Simulation summary

Crystal; Space group; Case; Functional; Remark; Result
a-In-Ga-O (cation ratio In:Ga = 2:1); -; "10 O atoms (those within 4 Å of the defect) at interstitial H (charge -1; as H on metal; nearest metals In at 1.7 Å, In at 2.7 Å, In at 2.9 Å, In at 3.3 Å and In at 3.4 Å)"; r2SCAN; "not checked against measurements; a learned potential made the glass; usually not the lowest form at this charge; includes a lasting rearrangement of the glass; without the cell's charged background, about 0.2 eV higher per unit of positive charge"; mean initial-state O 1s binding-energy shift (relative to the same atoms without the defect) -0.16 eV
In3AlAs4; #215; Pt interstitial defect (Pt_i), chemically ordered alloy; r²SCAN+rVV10; "the spin is unsure; a lower state may be missing"; "unpaired electrons (charge +1) 1; unpaired electrons (charge 0) 0.0; local moment on the Pt atom (charge +1, in its PAW sphere) 0.21 μB"
InGaZnO4; #10; N–vacancy complex (N_O–V_In), Ga and Zn ordered in rows, charge +1, spin 1/2, on the In site with 6 O at a mean 2.19 Å and the O site with 1 Ga and 3 In at a mean 2.15 Å, about C1 symmetry, nucleus: N with 2 O at 1.37 to 1.38 Å, part of the defect and with the most spin; HSE06; -; net p spin on the atom (in its PAW sphere) 0.515 electrons
SiO2 on (1-100) GaN; -; "Si atom (bonded to 4 O at 1.60 to 1.75 Å; 2.7 Å from the defect's centre; 2.7 Å into the amorphous SiO2 from the interface) at an O vacancy (charge +2; 4.3 Å into the amorphous SiO2 from the interface) in a stack"; HSE06 ΔSCF; "atoms' shifts narrowly missed their lab check; one small model of the interface; the frozen core made Si's shifts 12% too large in test molecules"; core-level Si 2p binding-energy shift (relative to the same atom without the defect) 1.64 eV
GaN (P63mc) with F on 2.78% of the N sites (1.2×10²¹ cm⁻³); -; periodic array of neutral dopants, at the undoped r2SCAN lattice, site symmetry m, no spin-orbit coupling; HSE06 on r²SCAN geometries; "not checked against measurements; another form is close in energy, and other methods may prefer it; one dopant per cell can't show mixed charge states"; number of free carriers per dopant in the host's bands 0.00
clean aluminum (111) surface; -; ordered monolayer of the phosphonic acid C18H39O3P (R-PO(OH)2 → RPO3* + H2, R = octadecyl), 4.84 molecules/nm², 1 per cell; r²SCAN+rVV10 on rev-vdW-DF2 geometries; not checked against measurements; work function of the uncoated surface 4.21 eV
Ir–ring bond cleavage in adsorbed Ir(cyclo[C(CH2)CHCHCHCH]) on Ir(211), giving Ir* and cyclo[C(CH2)CHCHCHCH]*; -; -; harmonic transition-state theory on RPBE//rev-vdW-DF2; an adsorbate's ring lies on the surface, and has nearly left its metal; "log10 of the forward rate constant in s⁻¹ (200 °C) 0.8; log10 of the forward rate constant in s⁻¹ (300 °C) 3.0; log10 of the forward rate constant in s⁻¹ (400 °C) 4.5"
beta-SiC; -; Si interstitial (Si_i), 3C, charge state 0, point group C2v; RPBE at r²SCAN's lattice; -; bond length Si-C (the shortest at the defect) 1.777 Å
bare Ta(110); -; Mo atom (bonded to 6 C, and to 2 Ta of the surface) of intact adsorbed Mo(CO)6, coverage 0.81 per nm²; r²SCAN on r²SCAN+rVV10 geometries; -; "Bader charge of Mo (ground state) 1.24 e; Bader charge of Mo (with the core hole, counting its charge) 0.85 e; adsorbate's gain of Bader electrons with the core hole (which overstates the charge transfer) 0.99"
RuO4 adsorbed on bare GaAs(110); -; coverage 0.74 per nm², intact; ωB97M-V//r²SCAN+rVV10; "the same calculation in r2SCAN+rVV10 missed its lab check; partly dissociated, with a bond stretched by over 18%; a bond of the surface opens"; adsorption energy (negative if bound) -3.54 eV
gas-phase protolysis Ti(N(CH3)2)2Cl2 + HI → Ti(N(CH3)2)2ClI + HCl; -; -; r²SCAN-D4//ωB97X-D3(BJ); the same calculation in ωB97M-V missed its lab check on transition metals' reaction enthalpies; reaction enthalpy at 298 K 9.6 kJ/mol
hydroxylated rutile-SnO2(110) carrying 4.7 terminal OH nm⁻² and 4.7 bridging OH nm⁻²; -; reaction O-H* + SnMe(NMe2)3 → O-Sn(NMe2)3* + CH4 (first ligand exchange), 1.29 nm² simulation cell; r²SCAN+rVV10; sensitive to the slab's thickness; "H-C distance at the transition state (a bond that the reaction forms) 1.46 Å; Sn-O distance at the transition state (a bond that the reaction forms) 2.16 Å; O-H distance at the transition state (a bond that the reaction breaks) 1.20 Å; Sn-C distance at the transition state (a bond that the reaction breaks) 2.43 Å; lower bound on the transition state's imaginary frequency 1125 cm-1"
amorphous phase of In-Ga-Zn-O with 2:1:3 cation stoichiometry; -; "In atom (bonded to 5 O; to 6 O without the defect; 2.44 Å from the defect) at an O vacancy (charge +2; the missing O was bonded to 3 In and 1 Zn; nearest metals In at 2.3 Å, In at 2.3 Å, In at 2.4 Å, Zn at 2.8 Å and Zn at 3.3 Å)"; HSE06 on r²SCAN geometries; "such values missed their lab check, which had only other elements; a learned potential made the glass"; quadrupole coupling C_Q of ¹¹⁵In 228 MHz
alpha-Al2O3; #167; Ca–Hf complex (Ca_Al–Hf_Al), charge +1, spin 1/2, about C1 symmetry, nucleus: O with 3 Al at 1.86 to 1.94 Å, 1 O at 2.12 Å and 1 Ca at 2.13 Å, 2.12 Å from the atom with the most spin; PBEsol on HSE06 geometries; -; "isotropic ¹⁷O hyperfine coupling a -48.2 MHz; axial ¹⁷O hyperfine coupling b (A∥ = a + 2b) -59.6 MHz; quadrupole coupling eQVzz/h of ¹⁷O -4.89 MHz; net spin on the atom (in its Voronoi cell) 0.369 electrons"
gas-phase silylation TS for Ga(CH3)3 + Si2Cl6 → Ga(SiCl3)(CH3)2 + SiCl3CH3; -; on the singlet surface; ωB97X-D3(BJ); -; "Ga-C distance (breaking bond) 2.12 Å; Ga-C Mayer bond order (breaking bond) 0.58; Si-Si distance (breaking bond) 2.34 Å; Si-Si Mayer bond order (breaking bond) 0.90; Ga-Si distance (forming bond) 3.42 Å; Ga-Si Mayer bond order (forming bond) 0.00"
Ge; #227; Se substituting for Ge at the 30° Shockley partial, Burgers vector 1/6⟨112⟩, line along ⟨110⟩, glide plane (111), core structure: glide set, with its core atoms paired along the line, one defect per 16.1 Å of line; HSE06 on r²SCAN geometries; "the same calculation in r2SCAN missed its lab check in Si; an electronic state is unsure"; "binding energy to the dislocation (positive if they attract, Fermi level at mid-gap, charge 0 at the core and +1 in the bulk) 0.98 eV; binding energy to the dislocation (positive if they attract, charge 0) 1.23 eV"
bare Cu(100); -; "C atom (in C5MoO5; bonded to O and Mo, and to Cu of the surface; one of 4 alike) of reacted Mo(CO)6 (split into C5MoO5 (on Cu) and CO (on Cu)), coverage 0.99 per nm²"; RPBE ΔSCF on r²SCAN+rVV10 geometries; "not checked against measurements; other products may be lower"; core-level C 1s binding-energy shift (relative to C bonded to O and Mo in gaseous hexacarbonylmolybdenum, after adding the adsorbate-free surface's work function) -2.85 eV
In on Al's site near the interface of amorphous Al2O3 on amorphous InGa3Zn2O8; -; 0.0 Å into the amorphous InGa3Zn2O8 from interface 2, at a site bonded to 4 O; HISS; "one site in one model; involves a charge at which the stack's own anions bond to each other; not converged with the cell's size; the same calculation in HSE06 missed its lab check"; transition level above valence band of amorphous InGa3Zn2O8 (+2/0) 1.59 eV
bare (100)-oriented TiN surface; -; ordered monolayer of the thiol C7H8S (R-SH → RS* + ½ H2, R = benzyl); BEEF-vdW on rev-vdW-DF2 geometries; this kind of calculation missed its lab check; packing density with the lowest energy per molecule (out of 3.2, 3.74 and 4.48) 3.20 molecules/nm²
BN; F-43m; interstitial Zn, in the lowest form on its migration path; PBEsol; not checked against measurements; "lowest principal value of the elastic dipole (positive if it expands the crystal) (charge 0) 35.0 eV; middle principal value of the elastic dipole (positive if it expands the crystal) (charge 0) 41.8 eV; highest principal value of the elastic dipole (positive if it expands the crystal) (charge 0) 69.3 eV"
polar Pca2₁ phase of HfO2 with 6.25 cat.% Al and 3.12 cat.% Mo; -; 0 GPa, one Hf29Al2MoO64 quasirandom supercell, spatially uniform +P to −P switching, cross-plane oxygen motion through Pbcm; r2SCAN; not checked against measurements; "switching barrier 172.7 meV per formula unit; energy of the reversed state relative to the start, with the dopants left in place 7.8 meV per formula unit; spontaneous polarization (half the charge switched along c) 80.7 μC/cm²"
monoclinic HfO2; P21/c; Ba on Hf's site next to S on O's site, charge 0, on the O site with 3 Hf at 2.04 to 2.14 Å; r2SCAN; -; "Bader charge of O (one atom 3.9 Å from the defect's centre) -1.33 e; Bader charge of O (one atom 4.3 Å from the defect's centre) -1.35 e; Bader charge of O (mean over 2 atoms 4.8 Å from the defect's centre) -1.33 e"
free-standing TiO2 in the rutile structure (P42/mnm, (001) slab, thickness = 10 cation layers); -; 2×2 surface unit cell, area 84 Å², HF adsorbed on both sides, 8 on each; r²SCAN+rVV10; "not checked against measurements; sensitive to the arrangement of H"; "mean bond length of F bound to 1 cation (at the face with the lower vacuum level) 1.82 Å; mean Bader charge of F bound to 1 cation (at the face with the lower vacuum level) -0.66 e; mean bond length of F bound to 2 cations (at the face with the lower vacuum level) 2.00 Å; mean Bader charge of F bound to 2 cations (at the face with the lower vacuum level) -0.75 e; mean bond length of O bound to 2 cations (at the face with the lower vacuum level) 1.83 Å; mean Bader charge of O bound to 2 cations (at the face with the lower vacuum level) -1.09 e"
clean silver (111) surface; -; ordered monolayer of the phosphonic acid C12H27O3P (R-PO(OH)2 → RPO3* + H2, R = dodecyl), 3.97 molecules/nm², 2 per cell; rev-vdW-DF2; not checked against measurements; "reaction energy per molecule (from the uncoated surface and the gas, negative if favourable) -0.61 eV; reaction energy per area (from the uncoated surface and the gas, negative if favourable) -2.4 eV/nm²; work function of the uncoated surface 4.80 eV"
Os; P63/mmc; free-standing 1.08 nm thick (0001) film, 5 atomic layers, with 7.7 N atoms/nm² adsorbed in an ordered layer on the top face; RPBE on rescaled r²SCAN geometries; -; density of states at the Fermi level (per atom of the conductor) 0.850 states/(eV atom)
wurtzite ZnO; P63mc; Pd on Zn's site, charge -1, spin 1/2, about Cs symmetry, nucleus: O with 4 Zn at 1.98 to 1.99 Å, 3.09 Å from the atom with the most spin; PBEsol on HSE06 geometries; -; "isotropic ¹⁷O hyperfine coupling a -29.9 MHz; axial ¹⁷O hyperfine coupling b (A∥ = a + 2b) -3.77 MHz; quadrupole coupling eQVzz/h of ¹⁷O 0.57 MHz; net spin on the atom (in its Voronoi cell) 0.029 electrons"
bilayer of GaSe-type In2SeTe (Se-In-In-Te from the bottom) in AbbA AccA stacking; -; stacking written from the bottom layer up, anion sites capitalized; rev-vdW-DF2; "not checked against measurements; sensitive to the choice of valence shells"; "energy relative to AbbA BaaB stacking 92.30 meV per unit cell; interlayer spacing between the facing atomic planes 3.943 Å"
reaction Ru(PhEt)(chd)* + O* → Ru(cyclo[C(CH2CH2)CHCHCHCHCH])(chd)* + OH* on Ru(10-15) precovered with 5.9 O per nm²; -; 1.69 nm² cell, PhEt: ethylbenzene, chd: 1,3-cyclohexadiene; rev-vdW-DF2; "the barrier may be far too high, as the path may not begin at the reactant's lowest pose; the layer rearranges into a higher form than its reference, and a lower one may exist; the search may have missed a lower arrangement of the layer"; "C-H distance in the transition state (breaking bond) 1.46 Å; H-O distance in the transition state (forming bond) 1.19 Å; magnitude of the transition state's imaginary frequency (rigid slab) 1366 cm-1; net Bader charge on the adsorbate in the transition state -0.92 e; zero-point correction to the forward barrier -0.18 eV"
Si(100)-(2×1), with one H on each dimer atom; -; one impact of a neutral 15 eV Ar atom, incident along the normal, aimed at a point 0.1 Å from the middle of the widest gap between the top atoms, on a line that passes 1.91 Å from Si 1.2 Å below the top and 0.15 Å from Si 2.5 Å below the top, slab at 0 K; r²SCAN molecular dynamics; "not checked against measurements; one trajectory, not a mean"; "kinetic energy of the reflected Ar 0.76 eV; share of its energy that the reflected Ar keeps 5.1 %; exit angle of the reflected Ar (from the normal) 12 degrees; scattering angle of the reflected Ar (from its incident direction) 168 degrees"
O-covered ZrN(100) at a coverage of 19.1 O atoms/nm², starting from the clean surface; -; reaction 1/2 O2(g) → O(surface), in-plane supercell area: 0.84 nm2; r²SCAN+rVV10; "not checked against measurements; a rebuilt layer, which a real surface needn't reach; the slab may be too thin"; "mean reaction energy (from zero up to this coverage) -3.70 eV; mean reaction energy (from 14.3 per nm² up to this coverage) -2.96 eV"
Zn4SeS3; #215; vanadium-for-Zn substitution, chemically ordered alloy; r2SCAN; -; "distance from the V atom to its nearest neighbour, S (charge +1) 2.34 Å; displacement of the V atom from the lattice site (charge +1) 0.02 Å; distance from the V atom to its nearest neighbour, S (charge 0) 2.41 Å; displacement of the V atom from the lattice site (charge 0) 0.18 Å"
1T-ZrS2 (monolayer, free-standing), defect: Pd adatom; -; -; HSE06; such values missed their lab check; "transition level above valence band (+1/0) 0.26 eV; transition level below conduction band (+1/0) 1.79 eV; transition level relative to the vacuum level (+1/0) -6.85 eV"